1. Na2HgSnCl6 [R3]: WC formation enthalpy -1.5 eV atom⁻¹
2. Cd3Hg3S2Te4 [P3m1]: LDA (remark: doubtful: it includes the strain energy of another functional's geometry) formation enthalpy -0.2 eV atom⁻¹
3. HfZrIr2Co2In2 [P-4m2]: r²SCAN formation enthalpy -0.6 eV atom⁻¹
4. C16H10HgN4O2 [P-1]: LDA (remark: doubtful: it includes the strain energy of another functional's geometry) formation enthalpy -0.1 eV atom⁻¹
5. Ag6Pd [R-3]: LDA (remark: doubtful: it includes the strain energy of another functional's geometry) formation enthalpy 0.0 eV atom⁻¹
6. CsAg2PS4 [I-42m]: LDA (remark: doubtful: it includes the strain energy of another functional's geometry) formation enthalpy -0.5 eV atom⁻¹
7. Ca2SiSe4 [P2_1/m]: revTPSS (remark: doubtful: it includes the strain energy of another functional's geometry) formation enthalpy -1.4 eV atom⁻¹
8. Sr3As2 [Fdd2]: optB88-vdW formation enthalpy -1.3 eV atom⁻¹ [measured: Sr3As2 (phase not stated): formation enthalpy = -147.3 kcal/mol (298 K)]
9. Hg3BeS4 [R3m]: LDA (remark: doubtful: it includes the strain energy of another functional's geometry) formation enthalpy -0.4 eV atom⁻¹
10. Y2Ni3InGe4 [P-4m2]: r2SCAN+rVV10 formation enthalpy -0.6 eV atom⁻¹
11. SnPtSSe3 [Pm]: optB88-vdW (remark: doubtful: it includes the strain energy of another functional's geometry) formation enthalpy -0.4 eV atom⁻¹
12. CdSnS2 [Pmmm]: GGA-PBEsol formation enthalpy -0.5 eV atom⁻¹
13. dicalcium magnesium disilicate [P-42_1m]: SevenNet-l3i5 (machine-learned potential) formation enthalpy -3.0 eV atom⁻¹ [measured: formation enthalpy = -3878.3 kJ/mol (akermanite, 298.15 K)]
14. Ni5AgIn9 [P31m]: HSE formation enthalpy -0.2 eV atom⁻¹
15. Au3TaTe4 [P-42m]: GGA-PBEsol formation enthalpy 0.0 eV atom⁻¹
16. LaAu3Al2 [P6/mmm]: PET-MAD-S 1.6 (machine-learned potential) formation enthalpy -0.6 eV atom⁻¹
17. AgMgPS2O2 [C2]: HSE formation enthalpy -1.4 eV atom⁻¹
18. Ca2TaO3 [C2/m]: GGA-PBEsol (remark: doubtful: it relaxed to a cell whose proportions differ from the given one's by over 8%) formation enthalpy -2.4 eV atom⁻¹
19. MgCd2Zn2O5 [P1]: SevenNet-0 (machine-learned potential) formation enthalpy -1.5 eV atom⁻¹
20. PdCu2Ag [P4/mmm]: GGA-PBEsol formation enthalpy 0.0 eV atom⁻¹
21. FePdNi [C2/m]: MACE-MPA-0 (machine-learned potential) formation enthalpy 0.0 eV atom⁻¹
22. CoAuSn2 [P-3m1]: PET-OMat-S (machine-learned potential) formation enthalpy -0.1 eV atom⁻¹
23. SrZnO2 [Cmcm]: r²SCAN formation enthalpy -2.3 eV atom⁻¹
24. UZn2Ge2 [I4/mmm]: LDA (remark: doubtful: it includes the strain energy of another functional's geometry) formation enthalpy 0.0 eV atom⁻¹